DFT (PBEsol) gives a neutral silicon-site vacancy (VSi) (site 6 of 6) in Sn3Si11 in I-4m2 (28-atom cell, Sn-rich) a formation energy of 3.17 eV. rMS-RPBEl gives a neutral tellurium-on-sulfur antisite (TeS) (site 3 of 3) in ordered GaTe0.5S0.5 in Cm (36-atom cell, from the pure elements) (remark: doubtful: it includes the strain energy of another functional's geometry) a formation energy of 0.68 eV.